* CH3OH adsorbed on Mo(110) precovered with 8.0 O per nm², 1.12 nm² cell: rev-vdW-DF2 (remark: this method missed its lab check on clean surfaces) chemisorption or physisorption energy (negative if bound) -0.91 eV, weakening of adsorption relative to the clean surface (positive if weaker) -0.07 eV
* SiMe3(NHSiMe3) adsorbed on bare bixbyite In2O3(111), coverage 0.56 per nm², intact: ωB97M-V//r²SCAN+rVV10 (remark: not checked against measurements; at best metastable, as a reacted form is lower in r2SCAN+rVV10) E_slab+ads − E_slab − E_ads,free -1.44 eV
* RuCp2 adsorbed on amorphous Ta2O5 with 4.7 OH per nm², coverage 0.79 per nm², intact: r²SCAN+rVV10 (remark: not checked against measurements; one small patch, and a learned potential made the glass; the surface is metastable, as it has a lower form) E_slab+ads − E_slab − E_ads,free -1.13 eV
* CHF3 adsorbed on the clean La2O3(0001) surface of the hexagonal phase, coverage 0.83 per nm², intact: r²SCAN+rVV10 (remark: not checked against measurements) E_slab+ads − E_slab − E_ads,free -0.39 eV
* MoBr4 on Si-terminated tetragonal MoSi2(112) with 5.6 preadsorbed I atoms per nm², 1.24 nm² cell: r²SCAN+rVV10//rev-vdW-DF2 (remark: the same calculation in rev-vdW-DF2 missed its lab check on clean surfaces; the surface itself rearranges; the layer rearranges into a higher form than its reference, and a lower one may exist; the search may have missed a lower arrangement of the layer) chemisorption or physisorption energy (negative if bound) -0.22 eV
* Ru(Me-amd)2(CO)2 adsorbed on Al/Ru-terminated RuAl(110), Me-amd: N,N'-dimethylacetamidinate: rev-vdW-DF2 (remark: this method missed its lab check; some starts fell apart, so it may be short-lived) chemisorption or physisorption energy (negative if bound) -4.29 eV, formation energy relative to Ru(s), CH4(g), NH3(g), H2O(g) and H2(g) 8.85 eV
* CF2 precursor or reactant on an unpassivated monoclinic ZrO2(001) surface, coverage 0.93 per nm², intact: ωB97M-V//r²SCAN+rVV10 (remark: not checked against measurements; the surface is metastable, as it has a lower form; at best metastable, as a reacted form is lower in r2SCAN+rVV10; a bond of the surface opens) E_slab+ads − E_slab − E_ads,free -0.84 eV
* NF3 adsorbed on Si(111), with one CH3 on each top Si atom, coverage 0.87 per nm², intact: rev-vdW-DF2//r²SCAN+rVV10 (remark: not checked against measurements) E_slab+ads − E_slab − E_ads,free -0.11 eV
* CH3 on O-precovered Ru(10-15) (8.9 O/nm²), 1.35 nm² cell: r²SCAN+rVV10//rev-vdW-DF2 (remark: the same calculation in rev-vdW-DF2 missed its lab check on clean surfaces; the layer rearranges into a higher form than its reference, and a lower one may exist; the search may have missed a lower arrangement of the layer) chemisorption or physisorption energy (negative if bound) -2.00 eV, weakening of adsorption relative to the clean surface (positive if weaker) 0.60 eV
* CH3CHCH2 adsorbed on Al-terminated D023-ZrAl3(110): r²SCAN+rVV10//rev-vdW-DF2 (remark: the same calculation in rev-vdW-DF2 missed its lab check) chemisorption or physisorption energy (negative if bound) -0.96 eV, reaction energy of formation from gaseous CH4 and gaseous H2 2.21 eV
* Co(EtCp)2 adsorbed on Co/Si-terminated CoSi2(110): r²SCAN+rVV10//rev-vdW-DF2 (remark: the same calculation in rev-vdW-DF2 missed its lab check) chemisorption or physisorption energy (negative if bound) -1.74 eV, formation energy, ΔE_form, using solid Co, CH4 gas and H2 gas as references 14.56 eV
* atomic Cl adsorbed on Si-terminated TaSi2(10-12) precovered with 7.9 Cl per nm², 1.53 nm² cell: RPBE//rev-vdW-DF2 (remark: the same calculation in rev-vdW-DF2 missed its lab check on clean surfaces; the surface itself rearranges; the layer rearranges into a lower form than its reference; the layer has a lower arrangement that the search missed; may include a further rebuilding of the surface) chemisorption or physisorption energy (negative if bound) -2.04 eV, weakening of adsorption relative to the clean surface (positive if weaker) 1.07 eV
* HBr adsorbate on a GaAs(100)-(2×2) slab ending in As dimers that each hold one H atom, coverage 0.78 per nm², intact: ωB97M-V//r²SCAN+rVV10 (remark: not checked against measurements) E_slab+ads − E_slab − E_ads,free -0.33 eV
* aniline adsorbed on bare zinc-blende ZnS(110), coverage 0.82 per nm², intact: RPBE-D3//r²SCAN+rVV10 (remark: the same calculation in r2SCAN+rVV10 missed its lab check) E_slab+ads − E_slab − E_ads,free -1.21 eV
* W(CH3)6 adsorbed on (112)-oriented, Si-terminated tetragonal WSi2 after predeposition of 14.5 Si atoms per nm², 1.24 nm² cell: RPBE//rev-vdW-DF2 (remark: the same calculation in rev-vdW-DF2 missed its lab check on clean surfaces; an adsorbed state may be short-lived; the search may have missed a lower arrangement of the layer) chemisorption or physisorption energy (negative if bound) 0.89 eV
* SiH2I2/RhSi(011) (MnP-type, b < a < c setting, Si-terminated) with 10.1 F/nm² preadsorbed, 1.58 nm² cell: r²SCAN+rVV10//rev-vdW-DF2 (remark: the same calculation in rev-vdW-DF2 missed its lab check on clean surfaces; the surface itself rearranges; the layer rearranges into a lower form than its reference; the layer has a lower arrangement that the search missed; may include a further rebuilding of the surface) chemisorption or physisorption energy (negative if bound) -1.47 eV
* NiCp(NO) adsorbed on Ni/Si-terminated NiSi(111) precovered with 2.6 H per nm², 1.16 nm² cell: RPBE//rev-vdW-DF2 (remark: the same calculation in rev-vdW-DF2 missed its lab check on clean surfaces) chemisorption or physisorption energy (negative if bound) -0.52 eV, weakening of adsorption relative to the clean surface (positive if weaker) 0.81 eV
* Sn(NMe2)4 adsorbed on aminated monoclinic HfO2(001), with 3.8 bridging NH2 and 3.8 bridging OH per nm², coverage 0.95 per nm², intact: RPBE-D3//r²SCAN+rVV10 (remark: not checked against measurements; the surface is metastable, as it has a lower form; at best metastable, as a reacted form is lower in r2SCAN+rVV10) E_slab+ads − E_slab − E_ads,free -0.92 eV
* CH4 on CH3/Rh(211) at a precoverage of 7.5 CH3/nm², 1.07 nm² cell: optB88-vdW//rev-vdW-DF2 (remark: the same calculation in rev-vdW-DF2 missed its lab check on clean surfaces) chemisorption or physisorption energy (negative if bound) -0.18 eV, weakening of adsorption relative to the clean surface (positive if weaker) 0.08 eV
* atomic F adsorbed on Si-terminated Mo3Si(110) precovered with 8.9 F per nm², 1.35 nm² cell: optB88-vdW//rev-vdW-DF2 (remark: the same calculation in rev-vdW-DF2 missed its lab check on clean surfaces; the surface itself rearranges) chemisorption or physisorption energy (negative if bound) -4.89 eV, weakening of adsorption relative to the clean surface (positive if weaker) 0.19 eV
* MeOH adsorbed on α-cristobalite SiO2(101) with 4.9 Cl per nm², coverage 0.61 per nm², intact: r²SCAN+rVV10 (remark: not checked against measurements) E_slab+ads − E_slab − E_ads,free -0.40 eV
* CO on an isolated monolayer of MoSe2, coverage 0.66 per nm², intact: ωB97M-V//r²SCAN+rVV10 (remark: not checked against measurements) E_slab+ads − E_slab − E_ads,free -0.12 eV
* O2 adsorbed on 4H-SiC(000-1), with one H on each top C atom, coverage 1.02 per nm², intact: RPBE-D3//r²SCAN+rVV10 (remark: not checked against measurements; the gap nearly closes, so it's sensitive to the cell and method; at best metastable, as a reacted form is lower in r2SCAN+rVV10) E_slab+ads − E_slab − E_ads,free -0.12 eV
* atomic Cl adsorbed on Al/Cu-terminated η2-CuAl(001) (axes b < c < a): optB88-vdW//rev-vdW-DF2 (remark: the same calculation in rev-vdW-DF2 missed its lab check) chemisorption or physisorption energy (negative if bound) -4.10 eV, reaction energy of formation from gaseous HCl and gaseous H2 -1.89 eV
* AlH(CH3)2 adsorbed on Al-terminated Al3Ti(110) precovered with 3.6 N(CH3)2 per nm², 1.4 nm² cell: rev-vdW-DF2 (remark: this method missed its lab check on clean surfaces; the layer rearranges into a higher form than its reference, and a lower one may exist; an adsorbed state may be short-lived; it may split as it lands) chemisorption or physisorption energy (negative if bound) -1.15 eV
* AlH3(N(CH3)3) adsorbed on Al/Co-terminated CoAl(110) precovered with 14.3 Al per nm², 0.91 nm² cell: rev-vdW-DF2 (remark: this method missed its lab check on clean surfaces) chemisorption or physisorption energy (negative if bound) -1.72 eV
* IrCl(CO)3 adsorbed on Ir(111) precovered with 3.9 C2H5 per nm², 1.03 nm² cell: optB88-vdW//rev-vdW-DF2 (remark: the same calculation in rev-vdW-DF2 missed its lab check on clean surfaces; the layer rearranges into a higher form than its reference, and a lower one may exist; an adsorbed state may be short-lived; it may split as it lands) chemisorption or physisorption energy (negative if bound) -2.51 eV, weakening of adsorption relative to the clean surface (positive if weaker) 0.73 eV
* SiH2Cl2 on H-covered GaN(0001) where H occupies 3/4 of the top-layer Ga atoms, coverage 0.95 per nm², intact: r²SCAN+rVV10 (remark: not checked against measurements; the slab has an unscreened polarization field; at best metastable, as a reacted form is lower in r2SCAN+rVV10; a bond of the surface opens) E_slab+ads − E_slab − E_ads,free -0.77 eV
* SiH3(NiPr2) adsorbed on fluorinated anatase TiO2(101), with 5.2 terminal F and 5.2 bridging F per nm², coverage 0.86 per nm², intact: r²SCAN+rVV10 (remark: not checked against measurements; the gap nearly closes, so it's sensitive to the cell and method) E_slab+ads − E_slab − E_ads,free -0.83 eV
* Al(CH3CH(CH2)CH3)3 adsorbed on Al/Ni-terminated NiAl(110) precovered with 1.2 iPr-dad per nm², 1.64 nm² cell, iPr-dad: 1,4-diisopropyl-1,4-diazabutadiene: rev-vdW-DF2 (remark: this method missed its lab check on clean surfaces) chemisorption or physisorption energy (negative if bound) -0.87 eV
* CoCp(CO)2 adsorbed on hydroxylated β-Ga2O3(010), with 5.8 terminal OH and 5.8 bridging OH per nm², coverage 0.73 per nm², intact: rev-vdW-DF2//r²SCAN+rVV10 (remark: not checked against measurements) E_slab+ads − E_slab − E_ads,free -0.64 eV
* Zr(NEtMe)4 adsorbed on bare Ti(0001), coverage 0.64 per nm², intact: vdW-DF2 (remark: the same calculation in r2SCAN+rVV10 missed its lab check; at best metastable, as a reacted form is lower in r2SCAN+rVV10) E_slab+ads − E_slab − E_ads,free -2.23 eV